Computed values

Co2 Hf1 Ni1 Si5 (P3m1, #156) by OFR2 (remark: doubtful: it includes the strain energy of another functional's geometry) => formation enthalpy -0.48 eV atom⁻¹
Pt3 Te2 (R32, #155) by LDA => formation enthalpy -0.04 eV atom⁻¹
As1 Bi1 Hg3 Na2 Rb1 (P3m1, #156) by WC (remark: doubtful: it includes the strain energy of another functional's geometry) => formation enthalpy -0.18 eV atom⁻¹
O6 Ru1 Sr1 Te1 (P312, #149) by PBEsol => formation enthalpy -1.60 eV atom⁻¹
Ag3 Pt5 Sn4 Zr4 (P-43m, #215) by PET-OMat-S (machine-learned potential) => formation enthalpy -0.54 eV atom⁻¹
Sc4GaC2Bi (P-6m2) by HSE06 => formation enthalpy -0.75 eV atom⁻¹
Sr5Mn5O13 (P4/m) by r²SCAN (remark: not the ground state) => formation enthalpy -2.63 eV atom⁻¹
Cl6 Rb2 Sc1 Tl1 (P4/mmm, #123) by PBEsol => formation enthalpy -1.72 eV atom⁻¹
In2 Mg3 Ni2 (R-3m, #166) by BEEF-vdW => formation enthalpy -0.15 eV atom⁻¹
Hf3 S5 Se3 Sn1 (P3m1, #156) by PET-OMat-S (machine-learned potential) (remark: doubtful: it includes the strain energy of another functional's geometry) => formation enthalpy -1.22 eV atom⁻¹
Ag1 Hf1 Sc1 Se4 (Imma, #74) by LAK (remark: doubtful: it includes the strain energy of another functional's geometry) => formation enthalpy -1.36 eV atom⁻¹
SrNiCu4 (P-6m2) by GAM => formation enthalpy 0.11 eV atom⁻¹